Simulation summary

Calculations on Cl substituting for O (2-fold site) in Al2H3P3O9 (P63/m) (1 in 18) with DFT-r2SCAN yield a total spin moment per cell of 1 μ_B and a maximum local spin moment of 0.136 μ_B.